Simulation summary

r2SCAN run on SiGe3 in P3m1 finished: V/N = 22.0 Å3/atom
PBEsol run on Zr3TaGe2 in P-3m1 finished: V/N = 18.4 Å3/atom
SevenNet-0 (machine-learned potential) run on Co2Mo4NiPt in Pmm2 finished: heat of formation = -0.10 eV atom⁻¹
r2SCAN run on Au2La3Sn4 in C2/m finished: DOS near E_F (about ±0.2 eV) = 0.466 states/eV per atom, Hill-averaged shear modulus G_H = 32.76 GPa, polycrystalline Young's modulus (Hill) = 84.30 GPa, Poisson's ratio ν_H in the Hill approximation = 0.287, isotropic aggregate V_P = 3.609 km/s, polycrystalline shear wave velocity = 1.973 km/s
LDA run on IrMn8 in I4/mmm, on the lattice of IrNi8 finished: DOS near E_F (about ±0.2 eV) = 1.505 states/eV per atom
PBEsol+DMFT run on Cu2GaFeO4 in P-6m2, +2.25% shear strain between [1-100] and [0001] finished: largest screened d-shell local moment in the paramagnetic phase = 4.732 Bohr magnetons, max. d-shell μ_inst = 4.757 Bohr magnetons
r²SCANh run on GeN4Y2Zn in I-42m finished: calculated E_g = 1.76 eV
PBEsol+D3(BJ) run on CsCl3 in R-3m finished: heat of formation = -1.19 eV atom⁻¹